According to r²SCAN, ZnGa2AlGeN5 (P1) has a B_0 of 194 GPa.
According to r2SCAN+rVV10, BaLa2ZnSe5 (I4/mcm) has a B_0 of 56 GPa.
At the r2SCAN+U level, CdV7F16 (Immm) shows a B_0 of 103 GPa.
At the r²SCAN level, ThNbC2 (R-3m) shows a B_0 of 206 GPa.
According to r²SCAN, LaIrC2 (P41) has a B_0 of 168 GPa.
At the r2SCAN+rVV10 level, RbYSn2O6 (P21/c) shows a B_0 of 109 GPa.
At the r2SCAN+rVV10 level, NdSI (neodymium sulfide iodide) (P4/nmm) shows a B_0 of 49 GPa.
According to r²SCAN, KMo2O4 (C2/c) has a B_0 of 104 GPa.
According to r2SCAN+U, FeInV2O8 (C2/m) has a B_0 of 94 GPa.
At the r²SCAN level, Na3B3Te2O12 (Ia-3d) shows a B_0 of 179 GPa.
According to r²SCAN, HfNb3N6 (P21/m) has a B_0 of 308 GPa.
At the r2SCAN+rVV10 level, InBS3 (R-3c) shows a B_0 of 77 GPa.
At the r²SCAN level, Co2SiP (P21/c) shows a B_0 of 211 GPa.
At the r²SCAN level, Gd3Mg2AlSi2O12 (I41/acd) shows a B_0 of 164 GPa.
At the r²SCAN level, Ti2FeHg (P4/nmm) shows a B_0 of 107 GPa.
At the r²SCAN level, MgRhIn2 (Cmcm) shows a B_0 of 83 GPa.
At the r²SCAN level, KSc8Hf4C9Cl6 (C2/m) shows a B_0 of 66 GPa.
At the r²SCAN level, ordered Mg0.875Cd0.125CuP (P-4m2) shows a B_0 of 87 GPa.
According to r²SCAN, Si2P2H7 (P-1) has a B_0 of 4 GPa.
According to r2SCAN+rVV10, Be3PON3 (Cmc21) has a B_0 of 231 GPa.
According to r²SCAN, ZnMoN2 (P63mc) has a B_0 of 259 GPa.
According to r²SCAN, CaTi7N8 (Fm-3m) has a B_0 of 267 GPa.
According to r²SCAN, Zr2MoCN (P4/nmm) has a B_0 of 247 GPa.
According to r2SCAN+rVV10, ScHf3P4 (Pm-3m) has a B_0 of 143 GPa.